formula	space group	theory	result
Ca3Al2Sn4	C2/m	r²SCAN	imaginary part of the interband dielectric function at 0.5 eV 9.4; imaginary part of the interband dielectric function at 0.75 eV 10; imaginary part of the interband dielectric function at 1 eV 20; imaginary part of the interband dielectric function at 1.25 eV 27; imaginary part of the interband dielectric function at 1.5 eV 29; imaginary part of the interband dielectric function at 2 eV 21
Ga2InAgLa	I-4m2, No. 119	r²SCAN	imaginary part of the interband dielectric function at 3 eV 15; imaginary part of the interband dielectric function at 5 eV 7.3
Zn	C2/m	r²SCAN	imaginary part of the interband dielectric function at 3 eV 13; imaginary part of the interband dielectric function at 5 eV 1.6
SnY3Te2	C2/c, No. 15	r²SCAN+rVV10	imaginary part of the interband dielectric function at 3 eV 8.4; imaginary part of the interband dielectric function at 5 eV 7.9
SnCu3La2	Fmmm, No. 69	r²SCAN	imaginary part of the interband dielectric function at 0.5 eV 71; imaginary part of the interband dielectric function at 0.75 eV 53; imaginary part of the interband dielectric function at 1 eV 38; imaginary part of the interband dielectric function at 1.25 eV 22; imaginary part of the interband dielectric function at 1.5 eV 18; imaginary part of the interband dielectric function at 2 eV 14
SnPt2Rh8	C2/m, No. 12	r²SCAN	imaginary part of the interband dielectric function at 3 eV 14; imaginary part of the interband dielectric function at 5 eV 4.9
LaMgPt2Al	I-4m2	r²SCAN	imaginary part of the interband dielectric function at 0.5 eV 93; imaginary part of the interband dielectric function at 0.75 eV 66; imaginary part of the interband dielectric function at 1 eV 39; imaginary part of the interband dielectric function at 1.25 eV 28; imaginary part of the interband dielectric function at 1.5 eV 14; imaginary part of the interband dielectric function at 2 eV 11
GaZn2CoBa	P4/mmm, No. 123	r²SCAN	imaginary part of the interband dielectric function at 3 eV 15; imaginary part of the interband dielectric function at 5 eV 7.0
AlAu8Sc2	Immm, No. 71	r²SCAN	imaginary part of the interband dielectric function at 3 eV 10; imaginary part of the interband dielectric function at 5 eV 7.0
TaZr8	I4/mmm, No. 139	r²SCAN	imaginary part of the interband dielectric function at 3 eV 16; imaginary part of the interband dielectric function at 5 eV 8.0
Ga3CoTi2	P6_3/mmc, No. 194	r²SCAN	imaginary part of the interband dielectric function at 0.5 eV 38; imaginary part of the interband dielectric function at 0.75 eV 50; imaginary part of the interband dielectric function at 1 eV 40; imaginary part of the interband dielectric function at 1.25 eV 27; imaginary part of the interband dielectric function at 1.5 eV 23; imaginary part of the interband dielectric function at 2 eV 24
Ga2Pt3Sc	P6_3/mmc, No. 194	r²SCAN	imaginary part of the interband dielectric function at 0.5 eV 50; imaginary part of the interband dielectric function at 0.75 eV 44; imaginary part of the interband dielectric function at 1 eV 40; imaginary part of the interband dielectric function at 1.25 eV 26; imaginary part of the interband dielectric function at 1.5 eV 17; imaginary part of the interband dielectric function at 2 eV 11
Ca4BaGe3	P4/mmm, No. 123	r²SCAN	imaginary part of the interband dielectric function at 3 eV 12; imaginary part of the interband dielectric function at 5 eV 6.2
Zn3Au4Zr	R-3m, No. 166	r²SCAN	imaginary part of the interband dielectric function at 0.5 eV 125; imaginary part of the interband dielectric function at 0.75 eV 62; imaginary part of the interband dielectric function at 1 eV 35; imaginary part of the interband dielectric function at 1.25 eV 27; imaginary part of the interband dielectric function at 1.5 eV 18; imaginary part of the interband dielectric function at 2 eV 13
SnSrBa2O	Imma, No. 74	r²SCAN+rVV10	imaginary part of the interband dielectric function at 0.5 eV 11; imaginary part of the interband dielectric function at 0.75 eV 9.7; imaginary part of the interband dielectric function at 1 eV 9.4; imaginary part of the interband dielectric function at 1.25 eV 9.8; imaginary part of the interband dielectric function at 1.5 eV 10; imaginary part of the interband dielectric function at 2 eV 10
CaLaAg2	P4/mmm	r²SCAN	imaginary part of the interband dielectric function at 3 eV 5.7; imaginary part of the interband dielectric function at 5 eV 5.8